Computed values

HSE06 hybrid DFT predicts that EuAgAl3 (I4mm) has an average DOS within approximately ±0.2 eV of the Fermi level of 0.354 states/eV per atom, a spin polarisation near the Fermi level of 6.17 %, a modulus of rigidity (Hill average) of 37.70 GPa, a VRH Young's modulus of 94.35 GPa, a c11 of 118.2 GPa and a c12 of 18.55 GPa. r2SCAN meta-GGA predicts that Ba₄AsSe₃ (Pm-3m) has an average DOS within approximately ±0.2 eV of the Fermi level of 0.574 states/eV per atom, a modulus of rigidity (Hill average) of 19.43 GPa, a VRH Young's modulus of 49.70 GPa, a c11 of 79.14 GPa, a c12 of 16.64 GPa and a c44 of 14.00 GPa. HSE12s predicts that ordered Ge₀.₅Si₃.₅C (Imm2) has an average DOS within approximately ±0.2 eV of the Fermi level of 0.043 states/eV per atom. AM05+SOC gives UPtSn (P-62m) an average DOS within approximately ±0.2 eV of the Fermi level of 2.127 states/eV per atom, a largest on-site spin moment of 1.859 Bohr magnetons and a largest absolute orbital contribution to an atom's magnetic moment of 2.666 Bohr magnetons. r2SCAN meta-GGA gives CdSe₂ (Fm-3m) an average DOS within approximately ±0.2 eV of the Fermi level of 0.724 states/eV per atom and an average vF of 7.381 10⁵ m/s. r2SCAN meta-GGA predicts that HfVNb₂N₂ (Amm2) has an average DOS within approximately ±0.2 eV of the Fermi level of 0.714 states/eV per atom. HISS gives Fe6InGaB (P-6) (spins ferromagnetic) an average DOS within approximately ±0.2 eV of the Fermi level of 0.178 states/eV per atom, a spin polarisation near the Fermi level of -1.54 % and a largest on-site spin moment of 3.040 Bohr magnetons. DFT (PBEsol) gives In2Ga2AsSb3 (R-3m) (-0.75% uniaxial strain along [0001]) (remark: doubtful) an average DOS within approximately ±0.2 eV of the Fermi level of 0.576 states/eV per atom. DFT-LDA predicts that Mg₂NiCd (Fm-3m) (same cell size and shape as Mg₂NiCu) has an average DOS within approximately ±0.2 eV of the Fermi level of 0.327 states/eV per atom, an average vF of 9.479 10⁵ m/s, a largest on-site spin moment of 0.000 Bohr magnetons, a c11 of 173.7 GPa, a c12 of 143.0 GPa and a c44 of 88.47 GPa. OFR2 gives AuRh7 (Fm-3m) (+2.4% uniaxial strain along [110]) an average DOS within approximately ±0.2 eV of the Fermi level of 1.692 states/eV per atom. r2SCAN meta-GGA gives NbTa₈ (I4/mmm) (same cell size and shape as NbW₈) an average DOS within approximately ±0.2 eV of the Fermi level of 1.147 states/eV per atom. BEEF-vdW gives Pt₂SnSi₂ (P6₃/mmc) an average DOS within approximately ±0.2 eV of the Fermi level of 0.320 states/eV per atom. DFT (PBEsol) gives Pt₃AgCu₄ (P2/m) an average DOS within approximately ±0.2 eV of the Fermi level of 0.408 states/eV per atom. WC gives InMgSb (R3m) an average DOS within approximately ±0.2 eV of the Fermi level of 0.337 states/eV per atom. DFT-LDA gives SrCuSi₂ (Cmcm) an average DOS within approximately ±0.2 eV of the Fermi level of 0.350 states/eV per atom. TM gives PtInSi (P4/nmm) (-0.75% axial strain in the [110] direction) an average DOS within approximately ±0.2 eV of the Fermi level of 0.313 states/eV per atom. r2SCAN meta-GGA gives RuPt₄Zn (P4/mmm) an average DOS within approximately ±0.2 eV of the Fermi level of 0.778 states/eV per atom. MS1 gives Ir₈Ge (I4/mmm) an average DOS within approximately ±0.2 eV of the Fermi level of 1.149 states/eV per atom. SG4 predicts that Ru₂Ga₂Ge (P-3m1) (same cell size and shape as Co₂Ga₂Ge) has an average DOS within approximately ±0.2 eV of the Fermi level of 0.406 states/eV per atom. MS1 gives LaNiRhSn₂ (P4/nmm) (under biaxial strain of -4.5% in the (001) plane, other dimensions fixed) (remark: doubtful) an average DOS within approximately ±0.2 eV of the Fermi level of 0.422 states/eV per atom. DFT (PBEsol) predicts that Co3PtCu3 (R3m) has an average DOS within approximately ±0.2 eV of the Fermi level of 1.000 states/eV per atom, a spin polarisation near the Fermi level of -67.40 % and a largest on-site spin moment of 1.689 Bohr magnetons. r2SCAN-L predicts that Hf₃RhNi₂Al₃ (P-62m) has an average DOS within approximately ±0.2 eV of the Fermi level of 0.526 states/eV per atom. optB86b-vdW predicts that anti-NiAs-type NbN (at 1.5 gigapascals) has an average DOS within approximately ±0.2 eV of the Fermi level of 0.311 states/eV per atom and an average vF of 4.244 10⁵ m/s. r2SCAN+rVV10 gives TaNi4 (R-3m) an average DOS within approximately ±0.2 eV of the Fermi level of 1.134 states/eV per atom, a spin polarisation near the Fermi level of -58.35 % and a largest on-site spin moment of 0.821 Bohr magnetons.